formula & symmetry & theory & result \\
\hline
RuZn$_{16}$Sn$_{15}$Sb$_{16}$As$_{16}$ & P1, triclinic & r2SCAN+rVV10 & ΔH$_f$ -0.13 eV atom⁻¹ \\
CaLa$_5$Sn$_3$ & P6$_3$/mcm, hexagonal & r2SCAN & compression modulus 46 GPa \\